Calculated properties

gas-phase reaction GeMe3(nBu) → GeHMe3 + C4H8, C4H8: 1-butene; r2SCAN-D4//PBE0-D3(BJ) (remark: not checked against measurements); ΔH_298K for the reaction: 108.0 kJ mol⁻¹
the gas-phase reaction TaCl4(NEtMe) → TaCl4(NHMe) + C2H4; ωB97M(2)//PBE0-D3(BJ) (remark: not checked against measurements); ΔH_298K for the reaction: 89.8 kJ mol⁻¹
gas-phase reaction ZrEt4 → ZrHEt3 + C2H4; CCSD(T)//PBE0-D3(BJ) (remark: not checked against measurements); ΔH_298K for the reaction: 113.7 kJ mol⁻¹
the gas-phase reaction Al(CH3CH(CH2)CH3)2(iPr-amd) → Al(CH3CH(CH2)CH3)(iPr-amd) + CH3CH(CH2)CH3, iPr-amd: N,N'-diisopropylacetamidinate; optB88-vdW//PBE0-D3(BJ) (remark: not checked against measurements); ΔH_298K of reaction: 324.8 kJ mol⁻¹
gas-phase reaction CHCCHCHCCH → CHCCCCCH + H2; r2SCAN-D4//PBE0-D3(BJ) (remark: not checked against measurements); ΔH_298K of reaction: 149.6 kJ mol⁻¹
WBr₄ + CH₃Br abstraction channel of the gas-phase WBr₅ + CH₃ reaction; CCSD(T)//ωB97X-D3(BJ) (remark: the same calculation in ωB97M-V missed its lab check on transition metals' reaction enthalpies; strong spin-orbit coupling is left out); 298 K reaction enthalpy: -103.8 kJ mol⁻¹
the gas-phase reaction YH3 + H2O → YH2(OH) + H2; PBE0-D3(BJ) (remark: not checked against measurements); ΔH_298K for the reaction: -182.3 kJ mol⁻¹; entropy of reaction, ΔS$_{rxn}$ (T = 298 K, P = 1 bar): -12 J/(mol K)
gas-phase reaction BiH2(SMe) → BiH + MeSH; ωB97M-V//PBE0-D3(BJ) (remark: not checked against measurements; spin-orbit coupling is treated only roughly); ΔH_298K for the reaction: 48.5 kJ mol⁻¹; reaction Gibbs energy, Δ$_{r}$G, at T = 298 K and p = 1 bar: 9 kJ mol⁻¹; reaction Gibbs energy, Δ$_{r}$G, at T = 500 K and p = 1 bar: -18 kJ mol⁻¹; reaction Gibbs energy, Δ$_{r}$G, at T = 700 K and p = 1 bar: -44 kJ mol⁻¹